Calculations on the etch step (*N)SiF3 + COF2(g) → *N(COF) + SiF4(g) (COF2 breaking the last Si-N back bond; once the site has reacted with 2 HF) on β-Si3N4(0001) with 6.0 F and 6.0 NH per nm² (1.50 nm² cell) with transition-state theory on RPBE//r2SCAN+rVV10 (remark: r2SCAN+rVV10 missed its lab check on barriers) yield a log10 of the rate of crossing the barrier in s⁻¹ (from the gas at 1 Torr, per free site, 25 °C) of -49.5, a log10 of the rate of crossing the barrier in s⁻¹ (from the gas at 1 Torr, per free site, 250 °C) of -28.2 and a log10 of the rate of crossing the barrier in s⁻¹ (from the gas at 1 Torr, per free site, 600 °C) of -16.6.

Calculations on an ordered monolayer of the thiol C11H25NS (R-SH → RS* + ½ H2, R = 11-aminoundecyl) on bare Ta(110) surface with r2SCAN+rVV10 on rev-vdW-DF2 geometries (remark: this kind of calculation missed its lab check) yield a packing density with the lowest energy per molecule (out of 3.72, 4.35 and 5.21) of 3.72 molecules/nm².

With r2SCAN+rVV10, we obtain for a free-standing (100) film of 6 cation layers cut from polar orthorhombic (Pca21) ZrO2 (polar axis c, 1×2 cell, bare, doped with 1 N for O and 1 F for O per 51 Å² cell, dopants in the middle layers) (remark: not checked against measurements; the doped film is only metastable; the k-mesh can miss a band edge) an ionisation energy (face with the higher vacuum level) of 7.55 eV, an ionisation energy (face with the lower vacuum level) of 7.41 eV, an electron affinity (face with the higher vacuum level) of 3.71 eV, an electron affinity (face with the lower vacuum level) of 3.57 eV and a calculated band gap (counting any surface states) of 3.8 eV.

Calculations on an O atom (neighbours Ga at 1.88 Å (which has 4 O), Ga at 1.96 Å (3 O), Zn at 2.02 Å (4 O), Zn at 2.20 Å (4 O); 3.05 Å from the defect) at an O vacancy holding one H (charge 0; as H on metal; the missing O was bonded to 2 Ga and 1 Zn; nearest metals Zn at 1.6 Å, Ga at 1.9 Å, Ga at 2.7 Å, Zn at 2.8 Å and Zn at 3.6 Å) in low-density amorphous InGaZnO4 (5.24 g/cm³) with HSE06 on r2SCAN geometries (remark: not checked against measurements; a learned potential made the glass; this form is never the stable one in HSE06) yield an isotropic ¹⁷O hyperfine coupling of -68.4 MHz, a principal ¹⁷O hyperfine value (smallest in size) of -58.0 MHz, a principal ¹⁷O hyperfine value (middle in size) of -58.3 MHz and a principal ¹⁷O hyperfine value (largest in size) of -88.8 MHz.

Calculations on the Nb-In pair (Nb(Hf)–In(Hf)) in baddeleyite-type HfO2 (ground-state structure at each charge state q) with DD-r2SCAN (remark: the supercell may bias an open shell's anisotropy; not checked against measurements) yield a lowest principal value of the elastic dipole (positive if it expands the crystal) (charge +1, Fermi level at the valence band top) of -5.6 eV, a middle principal value of the elastic dipole (positive if it expands the crystal) (charge +1, Fermi level at the valence band top) of 1.3 eV and a highest principal value of the elastic dipole (positive if it expands the crystal) (charge +1, Fermi level at the valence band top) of 2.5 eV.

Calculations on the recoil ejection of MgF4 from the surface of MgO(100) after 11.4 per nm² O-to-2 F replacements on the bare surface (outward-normal kick to the whole MgF4 group incl. shared ligands, 1 Mg-F and 7 F-Mg bonds to the surface, Mg 0.45 Å below the highest atom, 1.41 nm² cell, 0 K, single trajectory at 23.88 eV recoil) with r2SCAN molecular dynamics (remark: the fragment may still share charge with the slab where its flight was stopped) yield a kinetic energy of the MgF4 along the normal (at 70.64 fs) of 6.99 eV and a kinetic energy of the MgF4 along the normal (at 83.99 fs) of 6.16 eV.

With HSE06, we obtain for interstitial H in amorphous In-Si-Zn oxide (In:Si:Zn = 3:1:2) (mean over 6 sites with 3 In around the hydroxyl's O) (remark: a learned potential made the glass; not checked against measurements) a lowest single-hop barrier (charge +1, the proton moves to another O) of 0.68 eV.

Calculations on AlH3(N(CH3)3) adsorbed on Al/Ir-terminated IrAl(110) precovered with 3.9 Al per nm² (1.02 nm² of surface per periodic cell) with rev-vdW-DF2 (remark: this method missed its lab check on clean surfaces; the surface itself rearranges) yield an adsorption energy (negative if bound) of -1.97 eV.

Calculations on randomly placed Pd atoms on Rh sites in Rh [Fm-3m] (25.0 per 100 lattice sites) with r2SCAN on PBEsol geometries yield a rough share of the projected density of states at the Fermi level (on Rh) of 79 % and a rough share of the projected density of states at the Fermi level (on Pd) of 21 %.

With r2SCAN ΔSCF on r2SCAN+rVV10 geometries, we obtain for a Cl atom (in Cl3Si; bonded to Si; one of 2 alike) of reacted SiCl4 (split into Cl3Si (on C and Si) and Cl (on Si)) on clean 4H-SiC(11-20) surface (0.93 nm⁻² coverage) (remark: not checked against measurements; other products may be lower) a core-level Cl 2p3/2 binding-energy shift (relative to Cl bonded to Si in gaseous SiCl4) of -1.06 eV, an initial-state part of the Cl 2p3/2 shift (relative to Cl bonded to Si in gaseous SiCl4) of 0.48 eV and a final-state (screening) part of the Cl 2p3/2 shift (relative to Cl bonded to Si in gaseous SiCl4) of -1.54 eV.

With PBEsol on HSE06 geometries, we obtain for N on C's site with added H (charge 0; 2.1 Å into the 4H-SiC from the interface; nearest its centre are H at 1.0 Å, N at 1.0 Å and Si at 1.9 Å) in a stack of SiO2 on 4H-SiC(11-20) (remark: atoms' shifts narrowly missed their lab check; one small model of the interface) an initial-state C 1s binding-energy shift caused by the defect (mean over 2 atoms 3.8 Å from the defect's centre) of 0.05 eV.

Calculations on a C atom (bonded to 3 H and Ga; one of 2 alike) of intact adsorbed GaMe2Cl on α-cristobalite SiO2(101) with 4.9 single silanols per nm² (coverage 0.61 per nm²) with PBEsol ΔSCF on r2SCAN+rVV10 geometries (remark: not checked against measurements) yield a core-level C 1s binding-energy shift (relative to C bonded to 3 H and Ga in gaseous GaMe2Cl) of -0.91 eV.

With CCSD(T)//ωB97X-D3(BJ), we obtain for the gas-phase dissociative ionization e⁻ + HfCl4(NCMe) → HfCl4 + MeCN⁺ + 2 e⁻ (NCMe: acetonitrile) (remark: not checked against measurements) a thermochemical threshold energy at 0 K of 12.88 eV.

With optB88-vdW//rev-vdW-DF2, we obtain for the reaction Ru(Me-amd)2(CO)2* → Ru(Me-amd)2(CO)* + CO* on Ru(0001) precovered with 12.6 Si per nm² (1.59 nm² cell, Me-amd: N,N'-dimethylacetamidinate) (remark: the same calculation in rev-vdW-DF2 missed its lab check on clean surfaces' barriers; the layer has a lower arrangement that the search missed; the surface itself rearranges; the layer rearranges into a lower form than its reference; the search may have missed a lower arrangement of the layer; the clean surface was searched harder than the layer; DFT didn't follow the whole path; it binds differently on the clean surface) an energy of the transition state less that on the clean surface, both relative to the gas of 3.78 eV.

Calculations on zinc blende GaN with Ca on 8.33% of the cation sites and Sn on 8.33% of the cation sites (stress-free, one quasi-random Ga40Ca4Sn4N48 cell) with r2SCAN+rVV10 (remark: not checked against measurements) yield a lattice constant a of 4.585 Å.

With r2SCAN-D4//ωB97X-D3(BJ), we obtain for the gas-phase ligand exchange MoH2(EtCp)2 + Zn(C2H5)2 → MoH(C2H5)(EtCp)2 + ZnH(C2H5) (remark: not checked against measurements) a reaction enthalpy at 298 K of 49.0 kJ/mol.

Calculations on a free-standing (101) film of 6 cation layers cut from tetragonal (P42/nmc) ZrO2 (indexed on a 3.6 × 3.6 × 5.2 Å cell, bare, doped with 1 Mg for Zr and 1 O vacancy per 45 Å² cell, dopants in the outermost cation layer) with LDA on r2SCAN+rVV10 geometries (remark: the same calculation in r2SCAN+rVV10 missed its lab check; the doped film is only metastable with the dopants in the middle; includes a rearrangement of a face with the dopants in the middle) yield a segregation energy from the film's middle (negative if favorable) of -1.067 eV per Mg.

Calculations on an O atom (neighbours Zn at 2.01 Å (which has 5 O), In at 2.13 Å (5 O), In at 2.15 Å (6 O), In at 2.55 Å (5 O)) in amorphous In-Ga-Zn oxide (In:Ga:Zn = 5:1:6) (defect-free, quenched sample 6, 1 eV broadening, energy scale calibrated to ZnO's measured peak) with r2SCAN with a full core hole (remark: such values missed their lab check; a learned potential made the glass) yield an onset of the O K-edge absorption (where the cross-section reaches 0.25 Mb) of 531.64 eV, a centroid of the O K-edge absorption (over 528 to 548 eV) of 538.02 eV, a peak energy of the O K-edge absorption (1st of 3 peaks) of 533.6 eV, a peak energy of the O K-edge absorption (2nd of 3 peaks) of 537.2 eV and a peak energy of the O K-edge absorption (3rd of 3 peaks) of 539.3 eV.

With r2SCAN on r2SCAN+rVV10 geometries, we obtain for the reaction Si-O + HBr → Si-Br + H-O of one molecule with one Si-O bond in x = 1.75 composition of a-SiOₓ modeled by Si40O70 (at one Si–O bond (1.65 Å) chosen for its low-lying transition state, where the attacked Si has 3 O and 1 Si neighbors and the leaving O has 2 Si neighbors and a bond angle of 135°) (remark: not checked against measurements; the glass is a bond-switching model) an energy of the molecule beside the bond before it reacts (relative to the free gas and the empty glass) of 0.16 eV.

With r2SCAN, we obtain for an O atom (bonded to 3 In and 1 Ga; 2.86 Å from the defect) at an O vacancy holding two H (charge +2; as one H on metal and a hydroxyl; the missing O was bonded to 2 In and 2 Ga; nearest metals Ga at 1.9 Å, In at 2.2 Å, In at 2.3 Å, Ga at 3.3 Å and Ga at 3.5 Å) in amorphous In-Ga-O with In:Ga = 2:1 (remark: such values missed their lab check; a learned potential made the glass) a quadrupole coupling C_Q of ¹⁷O of -3.29 MHz and a field-gradient asymmetry η of 0.41.

Calculations on InN (P63mc) with Sn on 1.39% of the In sites (4.5×10²⁰ cm⁻³) (periodic array of neutral dopants, at the undoped r2SCAN lattice, no spin-orbit coupling) with r2SCAN (remark: not checked against measurements) yield a shift of the valence band edge on doping (aligned at the host's cores) of -0.024 eV, a spectral weight kept by the valence band edge of 99 % and a share of the valence band edge on Sn of 0.1 %.

Calculations on Mo5Si3 [I4/mcm] (W5Si3-type, uniaxial tension along [001], other stress components relaxed) with RPBE (remark: past the first instability in r2SCAN) yield a true tensile stress (at 40% tensile strain) of 27.4 GPa, a true tensile stress (at 42.5% tensile strain) of 27.1 GPa and a true tensile stress (at 45% tensile strain) of 26.5 GPa.

With DD-PBE0 on HSE06 geometries, we obtain for the vacancy-Mo pair (V(In)–Mo(In)) in bixbyite In2O3 (charge +1, spin 1/2, on the In site with 6 O at a mean 2.18 Å and the In site with 6 O at a mean 2.19 Å, about C1 symmetry, nucleus: In with 6 O at 2.07 to 2.30 Å, 2.3 Å from the atom with the most spin) (remark: this charge is never the stable one) a quadrupole coupling eQVzz/h of ¹¹⁵In of 106 MHz and a net spin on the atom (in its Voronoi cell) of -0.006 electrons.

Calculations on N diffusion from a deeper to a shallower site at Co/Si-terminated CoSi(100) (N areal density 1.3 nm⁻², from the energetically preferred site 2.15–4.3 Å below the surface to that in the top 2.15 Å) with BEEF-vdW + harmonic transition-state theory on rescaled rev-vdW-DF2 geometries and vibrations (remark: not checked against measurements; a lower route may have been missed) yield a log10 of the rate constant in s⁻¹ (200 °C) of 2.6, a log10 of the rate constant in s⁻¹ (300 °C) of 4.4 and a log10 of the rate constant in s⁻¹ (400 °C) of 5.7.